1. Chevrel-phase YMo$_6$S$_8$, V$_{S}^{×}$ (next to 4 Mo), 30-site supercell, all Δμ = 0 relative to the elemental phases: DFT-HSE06 (remark: doubtful: it includes the strain energy of another functional's geometry) formation energy 3.42 eV
2. IrCo2Al4 [R-3m], neutral N interstitial, 28-atom cell, from the pure elements: optB88-vdW (remark: doubtful: it includes the strain energy of another functional's geometry) formation energy 0.45 eV
3. Ca2IrCuN [P4/mmm], neutral B interstitial, 30-atom cell, from the pure elements: r2SCAN+SOC (remark: doubtful: it includes the strain energy of another functional's geometry) formation energy 0.66 eV
4. tetragonal Mg$_3$La$_4$Ag [P4/mmm], V$_{Ag}^{×}$, 32-site supercell, all Δμ = 0 relative to the elemental phases: DFT-r2SCAN formation energy 1.23 eV
5. cubic PuRh$_3$ [Pm$\bar{3}$m], V$_{Pu}^{×}$, Pu-rich environment, 32 atoms per supercell: SevenNet-0 (machine-learned potential) formation energy 0.84 eV
6. tetragonal Ba$_5$GaSi$_2$ [I4/mcm], V$_{Ba}^{×}$ (13-fold site), 32-site supercell, all Δμ = 0 relative to the elemental phases: PET-MAD-S 1.6 (machine-learned potential) formation energy 1.54 eV
7. TaNi6Ga [P-6m2], neutral Ni vacancy (site 2 of 2), 24-atom cell, from the pure elements: DFT-HSE06 (remark: doubtful: it includes the strain energy of another functional's geometry) formation energy 1.57 eV
8. Mg2Ir2Si [P4/mbm], neutral Si vacancy, 40-atom cell, from the pure elements: PET-MAD-S 1.6 (machine-learned potential) formation energy 3.28 eV
9. rhombohedral Li$_2$MgZnN$_2$ [R3m], Zn$_{N}^{×}$ (next to 4 Li, 3 Mg and 1 Zn), 24-site supercell, all Δμ = 0 relative to the elemental phases: DFT-HSE06 (remark: doubtful: it includes the strain energy of another functional's geometry) formation energy 7.67 eV
10. BaAuZn2Ga [I4mm], neutral Ga interstitial, 25-atom cell, from the pure elements: rev-vdW-DF2 (remark: doubtful: it includes the strain energy of another functional's geometry) formation energy 1.15 eV
11. tetragonal Si$_4$CGe$_3$ [P$\bar{4}$m2], V$_{Si}^{×}$ (next to 4 Ge), 64-site supercell, all Δμ = 0 relative to the elemental phases: optPBE-vdW (remark: doubtful: it includes the strain energy of another functional's geometry) formation energy 0.67 eV
12. monoclinic InGa$_5$P$_4$As$_2$ [Cm], As$_{P}^{×}$ (site 3 of 4), 36-site supercell, all Δμ = 0 relative to the elemental phases: DFT-PBEsol formation energy 0.17 eV
13. monoclinic CdGa$_5$Al$_5$O$_{16}$ [Cm], V$_{O}^{×}$ (site 4 of 12), 27-site supercell, all Δμ = 0 relative to the elemental phases: DFT-HSE06 formation energy 5.66 eV
14. monoclinic In$_4$NP$_2$As [Pm], As$_{N}^{×}$, 32-site supercell, all Δμ = 0 relative to the elemental phases: DFT-HSE06 (remark: doubtful: it includes the strain energy of another functional's geometry) formation energy -2.06 eV
15. Cs3ReO5 [Cmcm], neutral O vacancy (site 1 of 3), 36-atom cell, from the pure elements: DFT-PBEsol formation energy 3.42 eV
16. trigonal LiRaFeF$_6$ [P312], Cu$_{i}^{×}$, 27-site supercell, all Δμ = 0 relative to the elemental phases: r2SCAN+rVV10 (remark: doubtful: it includes the strain energy of another functional's geometry) formation energy 1.96 eV
17. tetragonal CaPtPdAl$_2$ [P4/nmm], Al$_{Pt}^{×}$, 40-site supercell, all Δμ = 0 relative to the elemental phases: OFR2 (remark: doubtful: it includes the strain energy of another functional's geometry) formation energy 2.37 eV
18. tetragonal Ca$_2$Pd$_3$Sb$_4$ [I4/mmm], V$_{Ca}^{×}$ (12-fold site), 36-site supercell, all Δμ = 0 relative to the elemental phases: DFT-r2SCAN formation energy 3.42 eV
19. tetragonal Sr$_2$ScIr$_4$Ge$_3$ [P$\bar{4}$m2], Ir$_{i}^{×}$, 30-site supercell, all Δμ = 0 relative to the elemental phases: DFT-PBEsol formation energy 1.70 eV
20. RhCoAl2 [Fm-3m], neutral Rh vacancy, 32-atom cell, from the pure elements: MS-B86bl formation energy 2.56 eV
21. rhombohedral Y$_8$As$_4$PSe$_3$ [R$\bar{3}$m], As$_{i}^{×}$, 32-site supercell, all Δμ = 0 relative to the elemental phases: DFT (LDA) (remark: doubtful: it includes the strain energy of another functional's geometry) formation energy 2.49 eV
22. Ga2Al2PAs3 [Amm2], neutral As vacancy (site 1 of 2), 32-atom cell, from the pure elements: DFT-PBEsol formation energy 3.25 eV
23. Ti2NiAl [P4/mmm], neutral H interstitial, 32-atom cell, from the pure elements: DFT-HSE06 (remark: doubtful: it includes the strain energy of another functional's geometry) formation energy -0.48 eV
24. monoclinic Sr$_5$Ca$_2$ [C2/m], V$_{Sr}^{×}$ (site 3 of 3), Ca-rich environment, 28 atoms per supercell: DFT-r2SCAN formation energy 1.18 eV